- a-InGaZnO<sub>4</sub> at a low density of 5.24 g/cm³, O atom (bonded to 1 In and 2 Zn; to 2 In and 2 Zn without the defect; 1.67 Å from the defect) at interstitial H (charge -1; as a hydroxyl; nearest metals Ga at 2.5 Å, Zn at 2.5 Å, In at 2.7 Å, Zn at 3.0 Å and In at 3.1 Å): LAK on r²SCAN geometries (remark: such values missed their lab check; a learned potential made the glass; it may ionize in a larger cell; metals trap two of the electrons, and in HSE06 such forms are almost never as stable as charge +1; includes a lasting rearrangement of the glass) quadrupole coupling C_Q of ¹⁷O 2.30 MHz